Simulation summary

Mg5Ir4Sn in C2/m, 119Sn Mössbauer spectrum / r²SCAN / chemical isomer shift of tin relative to SnO2 or CaSnO3 1.24 mm/s / quadrupole splitting ΔEQ of Sn -0.76 mm/s / electric field gradient Vzz at Sn 8.74 ×10²¹ V/m² / ηQ(Sn) 0.51
SnInCa4N2 in #38, Mössbauer signal from 119Sn nuclei / r²SCAN / chemical isomer shift of tin relative to SnO2 or CaSnO3 2.19 mm/s / quadrupole splitting ΔEQ of Sn -1.44 mm/s / electric field gradient Vzz at Sn 17.3 ×10²¹ V/m² / ηQ(Sn) 0.12
SnPd2BaS4 in #5, Mössbauer signal from 119Sn nuclei / r²SCAN / chemical isomer shift of tin relative to SnO2 or CaSnO3 1.49 mm/s / quadrupole splitting ΔEQ of Sn -1.01 mm/s / electric field gradient Vzz at Sn 10.9 ×10²¹ V/m² / ηQ(Sn) 0.87
SnGaIn2Ag in #129, Mössbauer signal from 119Sn nuclei / r²SCAN / chemical isomer shift of tin relative to SnO2 or CaSnO3 2.63 mm/s / quadrupole splitting ΔEQ of Sn -0.17 mm/s / electric field gradient Vzz at Sn 2.04 ×10²¹ V/m² / ηQ(Sn) 0.00
SnTi3C2 MAX phase, Mössbauer signal from 119Sn nuclei / r²SCAN / chemical isomer shift of tin relative to SnO2 or CaSnO3 2.04 mm/s / quadrupole splitting ΔEQ of Sn 2.42 mm/s / electric field gradient Vzz at Sn -29.1 ×10²¹ V/m² / ηQ(Sn) 0.00
SnZrAgS4 in #74, Mössbauer signal from 119Sn nuclei / r²SCAN / chemical isomer shift of tin relative to SnO2 or CaSnO3 2.40 mm/s / quadrupole splitting ΔEQ of Sn 0.15 mm/s / electric field gradient Vzz at Sn -1.76 ×10²¹ V/m² / ηQ(Sn) 0.48
Sn2SbTe4 in #65, Mössbauer signal from 119Sn nuclei / r2SCAN+rVV10 / chemical isomer shift of tin relative to SnO2 or CaSnO3 3.06 mm/s / quadrupole splitting ΔEQ of Sn 0.29 mm/s / electric field gradient Vzz at Sn -3.54 ×10²¹ V/m² / ηQ(Sn) 0.09
SnPbGeBr6 in #102, Mössbauer signal from 119Sn nuclei / r2SCAN+rVV10 / chemical isomer shift of tin relative to SnO2 or CaSnO3 4.18 mm/s / quadrupole splitting ΔEQ of Sn 0.16 mm/s / electric field gradient Vzz at Sn -1.84 ×10²¹ V/m² / ηQ(Sn) 0.34
SnIn3Y2Te6 in #12, Mössbauer signal from 119Sn nuclei / r2SCAN+rVV10 / chemical isomer shift of tin relative to SnO2 or CaSnO3 3.46 mm/s / quadrupole splitting ΔEQ of Sn -0.23 mm/s / electric field gradient Vzz at Sn 2.69 ×10²¹ V/m² / ηQ(Sn) 0.56
SnTiGaCl6 in #5, Mössbauer signal from 119Sn nuclei / r2SCAN+rVV10 / chemical isomer shift of tin relative to SnO2 or CaSnO3 4.14 mm/s / quadrupole splitting ΔEQ of Sn 0.57 mm/s / electric field gradient Vzz at Sn 6.00 ×10²¹ V/m² / ηQ(Sn) 1
SnGaIn in #107, Mössbauer signal from 119Sn nuclei / r²SCAN / chemical isomer shift of tin relative to SnO2 or CaSnO3 2.81 mm/s / quadrupole splitting ΔEQ of Sn 0.31 mm/s / electric field gradient Vzz at Sn -3.76 ×10²¹ V/m² / ηQ(Sn) 0.00
SnMnLaBaO6 in #8, Mössbauer signal from 119Sn nuclei / r²SCAN / chemical isomer shift of tin relative to SnO2 or CaSnO3 0.21 mm/s / quadrupole splitting ΔEQ of Sn 0.85 mm/s / electric field gradient Vzz at Sn -10.2 ×10²¹ V/m² / ηQ(Sn) 0.18
Sn3NiLa3Ge2 in #189, Mössbauer signal from 119Sn nuclei / r²SCAN / chemical isomer shift of tin relative to SnO2 or CaSnO3 2.13 mm/s / quadrupole splitting ΔEQ of Sn 1.13 mm/s / electric field gradient Vzz at Sn -12.4 ×10²¹ V/m² / ηQ(Sn) 0.79
Sn2Pd2Ba in #12, Mössbauer signal from 119Sn nuclei / r²SCAN / chemical isomer shift of tin relative to SnO2 or CaSnO3 2.00 mm/s / quadrupole splitting ΔEQ of Sn -1.21 mm/s / electric field gradient Vzz at Sn 14.6 ×10²¹ V/m² / ηQ(Sn) 0.16
SnPtY in #189, Mössbauer signal from 119Sn nuclei / r²SCAN / chemical isomer shift of tin relative to SnO2 or CaSnO3 1.63 mm/s / quadrupole splitting ΔEQ of Sn -0.66 mm/s / electric field gradient Vzz at Sn 7.54 ×10²¹ V/m² / ηQ(Sn) 0.57